PET-OMat-S (machine-learned potential) gives HfWV2O8 (space group Cmm2) a G$_H$ of 86.72 GPa and a Young's modulus (Voigt–Reuss–Hill average) of 227.2 GPa.
PET-OMat-S (machine-learned potential) gives rhombohedral Sb a G$_H$ of 19.62 GPa, a Young's modulus (Voigt–Reuss–Hill average) of 50.34 GPa, a C$_{11}$ of 79.65 GPa, a C$_{12}$ of 29.93 GPa, a C$_{13}$ of 26.86 GPa and a C$_{33}$ of 41.53 GPa. Measurements on Sb (R-3m) find a shear modulus of 20.6 GPa, a Young's modulus of 78 GPa (293 K), a C11 of 101.3 GPa (single crystal, 295 K), a C12 of 31.4 GPa (trigonal, single crystal, 298 K), a C13 of 26.1 GPa (trigonal, single crystal, 298 K, adiabatic) and a C33 of 42.7 GPa (single crystal, 293 K, ultrasonic).
MACE-MPA-0 (machine-learned potential) predicts that GaAlCu$_2$O$_4$ (space group P-3m1, No. 164) has a G$_H$ of 64.24 GPa, a Young's modulus (Voigt–Reuss–Hill average) of 168.8 GPa, a C$_{11}$ of 232.9 GPa, a C$_{12}$ of 79.46 GPa, a C$_{13}$ of 86.82 GPa and a C$_{33}$ of 445.0 GPa.
PET-MAD-S 1.6 (machine-learned potential) gives BaAlS2F (space group P4/mmm) a G$_H$ of 56.24 GPa, a Young's modulus (Voigt–Reuss–Hill average) of 137.5 GPa, a C$_{11}$ of 145.3 GPa, a C$_{12}$ of 52.56 GPa, a C$_{13}$ of 53.50 GPa and a C$_{33}$ of 132.7 GPa.
r2SCAN+D3(BJ)-ATM gives ordered Hf$_{0.5}$Ti$_{0.5}$S$_2$ (space group P-3m1, No. 164) a G$_H$ of 27.37 GPa, a Young's modulus (Voigt–Reuss–Hill average) of 66.34 GPa, a C$_{11}$ of 151.6 GPa, a C$_{12}$ of 29.32 GPa and a C$_{13}$ of 7.84 GPa.
MACE-MPA-0 (machine-learned potential) predicts that Nb$_3$W$_4$ (space group C2/m, No. 12) has a G$_H$ of 97.07 GPa and a Young's modulus (Voigt–Reuss–Hill average) of 261.9 GPa.
PET-OMat-S (machine-learned potential) predicts that LuRhCo (space group Imma) has a G$_H$ of 46.87 GPa, a Young's modulus (Voigt–Reuss–Hill average) of 125.7 GPa, a polycrystalline Poisson's ratio ν (Hill average) of 0.341, a polycrystalline longitudinal elastic wave velocity v$_l$ of 4.075 km s⁻¹, a shear sound speed (polycrystalline) of 2.003 km s⁻¹ and a Debye temperature (elastic) of 266.0 K.
GGA-PBEsol gives MnCsH$_3$ (space group Pm-3m, No. 221) a G$_H$ of 30.43 GPa, a Young's modulus (Voigt–Reuss–Hill average) of 73.02 GPa, a highest zone-center phonon frequency of the computed cell of 884.1 cm-1, a maximum local spin moment of 4.171 μB, a polycrystalline Poisson's ratio ν (Hill average) of 0.200 and a polycrystalline longitudinal elastic wave velocity v$_l$ of 4.217 km s⁻¹.
GGA-PBEsol predicts that ordered CaCl$_{1.5}$Br$_{0.5}$ (space group P-6m2, No. 187) has a G$_H$ of 7.09 GPa, a Young's modulus (Voigt–Reuss–Hill average) of 19.54 GPa, a C$_{11}$ of 32.39 GPa, a C$_{12}$ of 29.51 GPa and a C$_{13}$ of 2.79 GPa.
PET-MAD-S 1.6 (machine-learned potential) gives Hg$_3$MgS$_3$Se (space group Pm, No. 6) a G$_H$ of 14.58 GPa and a Young's modulus (Voigt–Reuss–Hill average) of 40.03 GPa.
MACE-MPA-0+D3(BJ) (machine-learned potential) gives GeTi$_2$O$_6$ (space group C2, No. 5) a G$_H$ of 16.33 GPa and a Young's modulus (Voigt–Reuss–Hill average) of 35.29 GPa.
PET-OMat-S (machine-learned potential) gives NiIrSi$_2$ (space group Pmn2$_1$, No. 31) a G$_H$ of 83.11 GPa and a Young's modulus (Voigt–Reuss–Hill average) of 216.9 GPa.
SevenNet-0+D3(BJ) (machine-learned potential) gives BaSi$_2$O$_5$ (space group C2/m, No. 12) a G$_H$ of 73.08 GPa, a Young's modulus (Voigt–Reuss–Hill average) of 186.0 GPa, a polycrystalline Poisson's ratio ν (Hill average) of 0.273, a polycrystalline longitudinal elastic wave velocity v$_l$ of 6.822 km s⁻¹, a shear sound speed (polycrystalline) of 3.814 km s⁻¹ and a Debye temperature (elastic) of 563.3 K.
r²SCAN predicts that cubic perovskite AlYO$_3$ (space group Pm-3m, No. 221) has a G$_H$ of 154.4 GPa, a Young's modulus (Voigt–Reuss–Hill average) of 376.9 GPa, a C$_{11}$ of 411.1 GPa, a C$_{12}$ of 131.8 GPa and a C$_{44}$ of 165.1 GPa.
SevenNet-l3i5 (machine-learned potential) predicts that Ni$_2$CoMn (space group C2/m, No. 12) has a G$_H$ of 89.55 GPa, a Young's modulus (Voigt–Reuss–Hill average) of 226.8 GPa, a polycrystalline Poisson's ratio ν (Hill average) of 0.267, a polycrystalline longitudinal elastic wave velocity v$_l$ of 5.673 km s⁻¹, a shear sound speed (polycrystalline) of 3.200 km s⁻¹ and a Debye temperature (elastic) of 476.8 K.
PET-OMat-S (machine-learned potential) gives SnCdPbTe$_3$ (space group Cm, No. 8) a G$_H$ of 12.20 GPa, a Young's modulus (Voigt–Reuss–Hill average) of 30.86 GPa, a polycrystalline Poisson's ratio ν (Hill average) of 0.265, a polycrystalline longitudinal elastic wave velocity v$_l$ of 2.345 km s⁻¹, a shear sound speed (polycrystalline) of 1.327 km s⁻¹ and a Debye temperature (elastic) of 137.2 K.